- amorphous In-Ga-Zn oxide (In:Ga:Zn = 4:2:3), O atom (bonded to 3 In; 2.88 Å from the defect) at an O vacancy holding one H (charge +1; as H on metal; the missing O was bonded to 3 In; nearest metals In at 2.0 Å, In at 2.2 Å, In at 2.2 Å, Ga at 3.0 Å and Zn at 3.1 Å): HSE06 on r2SCAN geometries (remark: such values missed their lab check; a learned potential made the glass) nuclear quadrupole coupling constant C_Q of ¹⁷O 5.79 MHz
- cubic CaF₂, Hᵢ–O_F pair, charge 0, atom: O with 1 H at 0.97 Å, 4 Ca at 2.40 Å and 6 F at 2.69 to 2.82 Å, part of the defect: PBEsol ΔSCF on r2SCAN geometries (remark: such values missed their lab check) O 1s BE shift referenced to the oxygen-on-fluorine defect with charge -1 3.71 eV
- wurtzite ZnO(0001), hydroxylated at 5.6 bridging OH per nm², with Br substituted for 3.7 OH per nm², reaction OH(surface) + HBr(g) → Br(surface) + H2O(g), surface area of 1.08 nm² per cell: RPBE//r2SCAN+rVV10 (remark: not checked against measurements; the polar slab has an unscreened field) ΔE_r averaged over coverage from 0 to this value -1.18 eV, average ΔE of reaction over the coverage range from 1.9 per nm² to the present coverage -1.09 eV
- gas-phase silylation Ir(acac)(cod) + SiH4 → Ir(SiH3)(cod) + Hacac, Hacac: acetylacetone (enol), acac: acetylacetonate, cod: 1,5-cyclooctadiene: PBE0-D3(BJ)//ωB97X-D3(BJ) (remark: not checked against measurements) ΔH_TS (298 K, singlet, step 2 of 2, vs. separated reactants) 58.9 kJ/mol